DFT results

Task: estimate the HSE06 result for the S_Br defect (1-fold site) in rubidium hexabromotellurate (space group I4/m) (1 in 24) (remark: doubtful: it includes the strain energy of another functional's geometry).
Answer: substitutional energy 2.16 eV

Q: What does MACE-MPA-0+D3(BJ) (machine-learned potential) give for the Zr_Sc defect in ScSCl (space group Pmmn) (1 in 8)?
A: The substitutional energy is 0.85 eV.

Task: estimate the r2SCAN result for the Hf_Ag defect in chalcopyrite silver aluminum telluride (1 in 10) (remark: doubtful).
Answer: substitutional energy 2.44 eV

Task: estimate the PBEsol result for the Ge_As defect in LaPdAs (space group P6_3/mmc) (1 in 8).
Answer: substitutional energy 0.85 eV

Q: What does HSE06 give for Al substituting for Ga in Zr3GaN2 (space group P63/mmc) (1 in 6)?
A: The substitutional energy is 0.20 eV.

Task: estimate the PBEsol result for Zr substituting for Ti in Ti2Ni2Ag (space group P4/mbm) (1 in 12).
Answer: substitutional energy -0.05 eV

Task: estimate the BEEF-vdW result for the Bi_P defect in YCo2P2 (space group P-3m1) (1 in 12) (remark: doubtful: it includes the strain energy of another functional's geometry).
Answer: substitutional energy 3.11 eV

Q: What does MACE-MPA-0 (machine-learned potential) give for the Au_Rh defect in Mg2RhSn (space group P6_3/mmc) (1 in 8)?
A: The substitutional energy is 0.52 eV.

Q: What does PET-OMat-S (machine-learned potential) give for the Cd_Al defect in HfFePdAl (space group I-4m2) (1 in 8)?
A: The substitutional energy is 1.35 eV.

Q: What does SevenNet-0 (machine-learned potential) give for the Ru_Ir defect (next to 4 Ir and 8 Nb) in Nb3Ir4Zn (space group P4/mmm) (1 in 16) (remark: doubtful: it relaxed to a cell whose proportions differ from the given one's by over 8%)?
A: The substitutional energy is 0.71 eV.

Q: What does LDA give for Cd substituting for In (next to 1 As and 3 P) in In2GaP2As (space group Cm) (1 in 12) (remark: doubtful: it includes the strain energy of another functional's geometry)?
A: The substitutional energy is 0.90 eV.

Task: estimate the r2SCAN result for Cd substituting for Ge (site 1 of 2) in Ge (space group P43212) (1 in 48).
Answer: substitutional energy 1.55 eV

Q: What does MS-B86bl give for the Cr_W defect (next to 6 S) in ordered W0.5Mo0.5SSe (space group P-6m2) (1 in 6) (remark: doubtful: it includes the strain energy of another functional's geometry)?
A: The substitutional energy is 0.91 eV.

Task: estimate the LDA result for the As_Si defect (site 7 of 7) in silicon (space group P222_1) (1 in 36) (remark: doubtful: it includes the strain energy of another functional's geometry).
Answer: substitutional energy 0.52 eV

Task: estimate the PBEsol result for the Ni_Cr defect in PdCr2Te4 (space group I4_1/amd) (1 in 8).
Answer: substitutional energy -0.26 eV

Task: estimate the PBEsol result for the Hf_In defect (site 1 of 5) in In5AlAs2Sb4 (space group Pm) (1 in 10) (remark: doubtful).
Answer: substitutional energy 0.97 eV

Task: estimate the SOGGA11 result for Ag substituting for Au in purple plague (AuAl2) (space group Fm-3m) (1 in 8).
Answer: substitutional energy 1.56 eV

Q: What does PBEsol give for the Pt_Au defect (5-fold site) in La2IrAu3Ga4 (space group C222) (1 in 9)?
A: The substitutional energy is -0.77 eV.

Task: estimate the SevenNet-0 (machine-learned potential) result for the In_Sn defect in ZrIrSn (space group P-62c) (1 in 12).
Answer: substitutional energy 0.38 eV

Task: estimate the SevenNet-l3i5 (machine-learned potential) result for the Pd_Co defect in ZrCoNiSn (space group F-43m) (1 in 8).
Answer: substitutional energy -0.60 eV

Q: What does MACE-MPA-0 (machine-learned potential) give for the Zr_Hf defect (site 1 of 2) in hafnium indium carbide (space group R3m) (1 in 14)?
A: The substitutional energy is 0.01 eV.

Task: estimate the r2SCAN+rVV10 result for the Se_N defect in Ti3InN (space group R-3m) (1 in 7) (remark: doubtful: the cells may be in different spin or electronic states, so their differences needn't come from the stated change).
Answer: substitutional energy 3.31 eV

Q: What does HSE06 give for Zn substituting for Ga in PdGaAl (space group I4mm) (1 in 9)?
A: The substitutional energy is -0.19 eV.

Task: estimate the HSE06 result for V substituting for Sn in MgSnN2 (space group Pna21) (1 in 8) (remark: doubtful: it includes the strain energy of another functional's geometry).
Answer: substitutional energy -2.38 eV

Task: estimate the optPBE-vdW result for the Sb_Cu defect in chalcopyrite copper aluminum disulfide (1 in 10) (remark: doubtful: it includes the strain energy of another functional's geometry).
Answer: substitutional energy 3.05 eV

Task: estimate the PBEsol result for the Zr_Hf defect in HfPd2Ag (space group P4/mmm) (1 in 8).
Answer: substitutional energy 0.13 eV

Q: What does LDA give for the Sb_Au defect in Pd2AuSe3 (space group P-3m1) (1 in 6) (remark: doubtful: it includes the strain energy of another functional's geometry)?
A: The substitutional energy is -1.18 eV.

Task: estimate the r2SCAN result for the I_Br defect in a sheet of NbS2Br2 (1 in 12).
Answer: substitutional energy 0.56 eV

Q: What does HSE06 give for Ca substituting for La (9-fold site) in La2Pt2Ge3 (space group P21/m) (1 in 8)?
A: The substitutional energy is 1.15 eV.

Task: estimate the WC result for P substituting for Se (site 2 of 3) in Mg2CdSe3 (space group Cc) (1 in 18) (remark: doubtful: it includes the strain energy of another functional's geometry).
Answer: substitutional energy 2.91 eV

Task: estimate the r2SCAN+D3(BJ) result for the Ta_Nb defect in NbRu3Si2 (space group P4/mmm) (1 in 4).
Answer: substitutional energy -0.13 eV

Task: estimate the LDA result for the Fe_Mn defect in Mn3Co (space group P6_3/mmc) (1 in 18) (remark: doubtful: it includes the strain energy of another functional's geometry).
Answer: substitutional energy -0.15 eV